Calculated properties

PBEsol ΔSCF on r2SCAN+rVV10 geometries gives a surface Ru atom (bonded to 3 H and 9 Ru, and to Al of the adsorbate; 0.1 Å above the adsorbate-free surface's top heavy atom) beside intact adsorbed AlCl3 on Ru(0001), with a full layer of H in fcc hollows (coverage 0.99 per nm²) (remark: its lab check passed, but had no case like this) a BE(Ru 3d5/2) relative to the Fermi edge with single-line experimental calibration of 279.74 eV and a ruthenium 3d5/2 core-electron binding energy shift (ΔCEBE) from the same level in the substrate of -0.26 eV.